Simulation summary

orthorhombic Bi2SeSCl2 (No. 26) | r²SCAN+D3(BJ) (remark: doubtful: the cell and its end members may not have kept one structure) | ΔE_mix vs. Pnma BiSCl and Pnma BiSeCl: 6.091 meV per atom